DFT results

crystal & space group & system & theory & remark & result \\
\hline
gas-phase reaction Zn(nPr)2 → Zn(nPr) + nPr & - & - & a collision-limit estimate on ωB97M(2)//PBE0-D3(BJ) & not checked against measurements & log10 of an upper bound on the high-pressure rate constant in s⁻¹ at 200 °C -11.6; log10 of an upper bound on the high-pressure rate constant in s⁻¹ at 300 °C -5.9; log10 of an upper bound on the high-pressure rate constant in s⁻¹ at 400 °C -2.0 \\
Si substituting for Ni at the Σ3 (111)[1-10] symmetric tilt grain boundary in CsCl-type NiAl & - & 1.76 solute atoms per nm² & PBEsol & not checked against measurements & lowest segregation energy relative to the same kind of site in bulk NiAl (negative if bound) -1.22 eV \\
dehydrated surface of amorphous SiO$_2$ bearing strained, exposed Si centers and 1.4 free OH groups per square nanometer & - & tricarbonyl(trimethylenemethane)ruthenium adsorbed on a full inhibitor layer of aniline (bound by aniline → C6H6N* + H*; 1.4 per nm²), 1.45 nm² cell, gas at 10 Pa & transition-state theory on optB88-vdW//r2SCAN+rVV10 & not checked against measurements; one patch of a glass that a learned potential made; the slab has a lower form; with estimated vibrations & log10 of the equilibrium site occupancy (fraction of sites) by the intact molecule at 250 °C, neglecting reactions -6.2 \\
amorphous InGaZnO$_4$ & - & O atom (of those within 4 Å) whose 1s level changes most at an O vacancy holding one H (charge -1; with two electrons trapped on metals) & r2SCAN & such values missed their lab check; a learned potential made the glass; some sites may ionize in a larger cell; some sites aren't minima in HSE06; some sites include a lasting rearrangement of the glass; most sites are probably less stable than at charge +1 & mean magnitude of the ¹⁷O quadrupolar coupling constant C_Q over 47 sites 3.89 MHz; smallest magnitude of C_Q = e²qQ/h for ¹⁷O among 47 sites 1.70 MHz; ¹⁷O NMR quadrupolar coupling magnitude abs(C_Q), highest of 47 sites 6.32 MHz; ¹⁷O C_Q magnitude std. dev. (1σ, 47 sites) 1.17 MHz; ¹⁷O C_Q magnitude (mean of the 4 sites with 2 Ga and 1 Zn neighbors) 4.75 MHz; ¹⁷O C_Q magnitude (mean of the 4 sites with 1 Ga and 2 Zn neighbors) 3.99 MHz \\
wurtzite Al$_{0.75}$Sc$_{0.25}$N containing 16.7 at.% gallium relative to total cations & - & (0001) film at +2% biaxial strain, one quasi-random Al28Sc12Ga8N48 cell & r2SCAN & not checked against measurements & longitudinal acoustic velocity along c (open circuit) 8.51 km s⁻¹ \\
iridium & Fm$\bar{3}$m & Br–vacancy complex & PBEsol on rescaled r2SCAN geometries & not checked against measurements; the small cell strains the interstitial, raising its energy & common logarithm of the vacancy content per matrix atom that puts half of the Br in Br–vacancy complexes at 100 °C -117.2; common logarithm of the vacancy content per matrix atom that puts half of the Br in Br–vacancy complexes at 400 °C -65.9; common logarithm of the vacancy content per matrix atom that puts half of the Br in Br–vacancy complexes at 800 °C -42.1 \\
calcium difluoride & Fm$\bar{3}$m & $\mathrm{H_{F}}$ center, with the pure elements as reservoirs & rev-vdW-DF2 with HSE06 band edges & not checked against measurements & formation energy (E$_F$ = E$_g$/2) 5.24 eV; preferred defect charge q with the electron chemical potential at mid-gap 0.00 e \\
CaRu$_2$As$_2$ & I4/mmm & r2SCAN structure & r2SCAN & - & product of bulk resistivity and electron mean free path for current along a, with constant mean free path 25.4 ×10⁻¹⁶ Ω m²; ρλ along the c axis at constant λ 15.4 ×10⁻¹⁶ Ω m²; ratio λ/⟨σ⟩ of mean free path to direction-averaged conductivity (constant λ) 20.9 ×10⁻¹⁶ Ω m² \\
monolayer Ga$_2$Se$_3$ in the α-In$_2$Se$_3$ structure & - & at +2% biaxial strain, uniform polarization reversal at fixed lattice, starting with the fourfold metal below and sixfold above, s is the path length over all atoms & r2SCAN+rVV10 & not checked against measurements & electrostatic potential step ΔV at path length s = 2.04 Å (upper minus lower vacuum) -0.17 V; electrostatic potential step ΔV at path length s = 2.33 Å (upper minus lower vacuum) 0.00 V \\
AlN in the NaCl (B1) structure containing 16.7% beryllium and 16.7% hafnium on the metal sites & - & stress-free, one quasi-random Al32Be8Hf8N48 cell & r2SCAN+rVV10 & the same calculation in HSE06 missed its lab check & computed band gap E$_g$ (counting any defect levels) 2.44 eV \\
bare Mo(110) & - & C atom (in C4H10Al; bonded to 3 H and C; 3.9 Å above the adsorbate-free surface's top heavy atom) of reacted AlEt3 (split into C4H10Al (on Mo) and C2H5 (on Mo)), coverage 0.89 per nm² & RPBE ΔSCF on r2SCAN+rVV10 geometries & not checked against measurements; other products may be lower & core-level C 1s binding-energy shift (relative to C bonded to 3 H and C in gaseous AlEt3, after adding the adsorbate-free surface's work function) -1.34 eV \\
ruthenium (0001) surface, bare before adsorption, with 4.0 × 10¹⁴ O atoms/cm² adsorbed & - & removal of one surface atom as Ru(g), 0.76 nm² cell & RPBE//r2SCAN+rVV10 & not checked against measurements; an upper bound & removal energy of the most easily removed site found, with surface species providing any ligands 7.64 eV \\
perovskite SrTiO$_3$ with 3 Sr replaced by Ba in a supercell of 4 formula units & - & lowest arrangement found, (001) film at -1% biaxial strain, space group Pm & HSE06 on r2SCAN+rVV10 geometries & not checked against measurements; functionals give different space groups; for one orientation of the dopants & computed band gap E$_g$ 3.44 eV \\
gaseous P(NH2)3 & - & name: triaminophosphine & ωB97X-D3(BJ) & - & zero-point vibrational energy (ZPVE) 2.212 eV \\
Al$_7$BN$_8$ & Cm & $\mathrm{Y_{Al}}$ center, an ordered alloy, on the 4b site with 4 N neighbours at a mean 1.90 Å & DD-RSH-CAM & - & nearest-neighbour Y–N distance, charge state +3 2.15 Å; displacement of Y from the lattice site in charge state +3 0.37 Å; nearest-neighbour Y–N distance, charge state +2 2.14 Å; displacement of Y from the lattice site in charge state +2 0.31 Å; nearest-neighbour Y–N distance, charge state 0 2.12 Å; displacement of Y from the lattice site in charge state 0 0.08 Å \\
reactant complex of the gas-phase reaction Hf(MeCp)2(CH3)2 + Si(O)(OSiH3)2 → Hf(OSi(CH3)(OSiH3)2)(MeCp)2(CH3) & - & singlet; second reactant: a molecular model of a silanone, which is an Si=O; surface modeled: silica & ωB97X-D3(BJ) & - & S − S(separated reactants) at 298 K and 1 bar -211.2 J/(mol K); Hirshfeld charge of the first reactant fragment 0.55 e \\
C⁻ + F channel of DEA to gaseous CF & - & - & CCSD(T)//ωB97X-D3(BJ) & not checked against measurements & 0 K thermochemical limit for the reaction 4.36 eV \\
cyclo[CH2CH2CH2CH2CH] adsorbed on Cu(111) & - & - & rev-vdW-DF2 & this method missed its lab check & E$_f$ (vs. CH$_4$(g), H$_2$(g)) 4.17 eV \\
isolated neutral Ga–Sb atom pair & - & lowest electronic state found, classical scattering by the repulsive part of the potential, by centre-of-mass energy & scalar-relativistic PBE0 & not checked against measurements & σ$_{MT}$(E = 100 eV) 4.47 Å²; σ$_{MT}$(E = 300 eV) 2.89 Å²; σ$_{MT}$(E = 1000 eV) 1.62 Å²; σ$_{MT}$(E = 3000 eV) 0.848 Å² \\
gas-phase ion-pair formation e⁻ + WOCl4(NCMe) → WCl4(NCMe)⁺ + O⁻ + e⁻ & - & NCMe: acetonitrile & r2SCAN-D4//ωB97X-D3(BJ) & not checked against measurements & 0 K thermochemical limit for the reaction 11.72 eV \\
the gas-phase ion-pair formation e⁻ + Ir(EtCp)(C2H4) → Ir(C2H4)⁺ + EtCp⁻ + e⁻ & - & - & PBE0-D3(BJ)//ωB97X-D3(BJ) & not checked against measurements & 0 K thermochemical limit for the reaction 9.84 eV \\
Si(100)-(2×1) surface with every dimer terminated by one H per atom, loaded with 5.1 HF/nm² & - & 1.18 nm² cell & r2SCAN+rVV10 & a rebuilt layer, which a real surface needn't reach & Q$_{Bader}$ (mean) of added F bound to 1 Si -0.87 e; average F–Si distance for added F with 1 bonded Si neighbours 1.583 Å \\
[Ag(H$_2$O)$_5$]⁺(aq) + CN⁻(aq) ⇌ [Ag(CN)(H$_2$O)$_2$](aq) + 3 H$_2$O & - & ligand, in any protonation state: cyanide & r2SCAN-D4/SMD//B3LYP-D4 with no outer waters & the same calculation in ωB97M-V/SMD missed its lab check; the method's mean absolute error on like measurements is 8.8 log units; a structure keeps a stray imaginary mode & log10 K$_{assoc}$ at T = 25 °C 21.0 \\
Mg-doped rutile TiO$_2$ with 2 Mg replacing Ti and 2 O vacancies per 8 formula units & - & lowest arrangement found, stress-free, space group P1, the ideal rutile cell's axes a ≤ b, single domain at 0 K and fixed strain & LDA & the same calculation in r2SCAN+rVV10 missed its lab check; the rutile cell is probably only metastable; undoped rutile TiO2 comes out much too soft & average static permittivity ⟨ε$_s$⟩ 24.7; total (electronic + ionic) dielectric constant along a 27.3; static dielectric tensor component ε$_{bb}$ 27.2; static k value in the c direction 19.6 \\
gas-phase dissociative ionization e⁻ + TiCp2Cl → TiCpCl + Cp⁺ + 2 e⁻ & - & - & r2SCAN-D4//ωB97X-D3(BJ) & not checked against measurements & 0 K thermochemical limit for the reaction 11.81 eV \\
gas-phase dissociative ionization e⁻ + IrCp(CO)(N2) → IrCp(CO) + N2⁺ + 2 e⁻ & - & - & ωB97M-V//ωB97X-D3(BJ) & not checked against measurements; a ground state's spin is unsure & 0 K thermochemical limit for the reaction 17.23 eV \\
phosphosilicate glass with one P to eight Si (modelled as Si32P4O74) & - & one H2O molecule, at one cell's bottleneck, in a ring of 7 Si, 2 P and 9 O atoms, centred 2.13 Å from the nearest atom of the undisturbed glass, closest contact H to O 1.72 Å, at the transition state & r2SCAN+rVV10 & the glass is a bond-switching model & 7th highest harmonic frequency of the guest (host atoms fixed) 240 1/cm; 8th highest harmonic frequency of the guest (host atoms fixed) 220 1/cm \\
Ti-doped antipolar orthorhombic Pbca ZrO$_2$ with 6.25% of the cation sites occupied by Ti & - & clamped to the polar phase's (111) plane at +3% biaxial strain, in its own lowest orientation, one quasi-random Zr30Ti2O64 cell & LDA & not checked against measurements & short lattice constant of the pseudocubic cell 5.040 Å; median of the three pseudocubic lattice parameters 5.071 Å; longest pseudocubic lattice constant 5.259 Å \\
titanium monocarbide & Fm$\bar{3}$m & C lattice sites left vacant at random, 2.9 per 100 lattice sites, or 6% of the C sites, atoms at rest, averaged over directions & LDA + Kubo-Greenwood on PBEsol geometries & not checked against measurements & ρ$_0$ 173 μΩ-cm; ratio of residual resistivity ρ$_0$ to defect content 60 μΩ cm per % of sites \\
InGaZnO4 (R3m) with Ta on 6.25% of the Ga sites (7.7×10²⁰ cm⁻³) & - & crystal with Ga and Zn in separate layers, periodic array of neutral dopants, at the undoped r2SCAN lattice, no spin-orbit coupling & LAK on r2SCAN geometries & the same calculation in HSE06 missed its lab check & E$_F$ − E$_V$ 3.361 eV; upward shift of the absorption onset energy 1.405 eV; optical m* for n-type carriers 0.510 mₑ; unscreened plasma frequency 2.04 eV \\
SiCl$_4$ adsorbed at the a-HfO$_2$ surface with an F density of 6.7 per nm² & - & coverage 0.84 per nm², reacted: split into SiCl3 (on O) and Cl (on Hf), 1 Si-Cl bond opened & HSE06-D3//r2SCAN+rVV10 & not checked against measurements; one small patch, and a learned potential made the glass; the surface is metastable, as it has a lower form; other products may be lower & adsorption energy of the reacted state relative to the gas-phase molecule (negative if exothermic) -1.54 eV \\
cobalt disilicide & Fm$\bar{3}$m & $\mathrm{Re_{Co}}$ center & PBEsol + defect scattering theory & not checked against measurements & residual resistivity per atomic percent in the dilute limit 20.1 μΩ cm per at.% \\